First-principles data

ZnInGa (No. 12) by r2SCAN → magnitude of CQ(In) 170 MHz, highest ν_NQR(In) 26.2 MHz, electric field gradient Vzz at Ga -0.94 ×10²¹ V/m², (Vxx − Vyy)/Vzz at the Ga site 0.77, magnitude of CQ(Ga) 3.89 MHz, highest ν_NQR(Ga) 2.13 MHz
CaNi5As2 (No. 71) by r2SCAN → magnitude of CQ(As) 48.4 MHz, highest ν_NQR(As) 24.4 MHz
Ba2Sr3InGa5 (No. 187) by r2SCAN → magnitude of CQ(In) 61.3 MHz, highest ν_NQR(In) 10.2 MHz
Ac2InSbO7 (No. 74) by r2SCAN → magnitude of CQ(Sb) 170 MHz, highest ν_NQR(Sb) 50.7 MHz
BaNiO3-type barium titanium trisulfide by r2SCAN → magnitude of CQ(Ti) 13.2 MHz, highest ν_NQR(Ti) 2.82 MHz, electric field gradient Vzz at S -3.11 ×10²¹ V/m², (Vxx − Vyy)/Vzz at the S site 0.07, magnitude of CQ(S) 5.21 MHz, highest ν_NQR(S) 2.61 MHz
TaNb2WTe8 (No. 44) by r2SCAN+rVV10 → magnitude of CQ(Nb) 59.8 MHz, highest ν_NQR(Nb) 9.95 MHz, electric field gradient Vzz at W -19.5 ×10²¹ V/m², (Vxx − Vyy)/Vzz at the W site 0.17
Na2Hg(SO4)2 (No. 15) by r2SCAN → magnitude of CQ(S) 1.92 MHz, highest ν_NQR(S) 1.10 MHz
SrMg5Ge2 (No. 71) by r2SCAN → magnitude of CQ(Ge) 12.5 MHz, highest ν_NQR(Ge) 2.08 MHz
BaAl2O(BO3)2 (No. 155) by r2SCAN → magnitude of CQ(Al) 10.1 MHz, highest ν_NQR(Al) 3.04 MHz, electric field gradient Vzz at B 2.71 ×10²¹ V/m², (Vxx − Vyy)/Vzz at the B site 0.00, magnitude of CQ(B) 2.66 MHz, highest ν_NQR(B) 1.33 MHz
HfPd (No. 63) by r2SCAN → magnitude of CQ(Pd) 168 MHz, highest ν_NQR(Pd) 49.6 MHz
BaGaSn2 (No. 11) by r2SCAN → magnitude of CQ(Ga) 16.8 MHz, highest ν_NQR(Ga) 8.38 MHz
LaCuPO (No. 129) by r2SCAN → magnitude of CQ(O) 0.638 MHz, highest ν_NQR(O) 0.192 MHz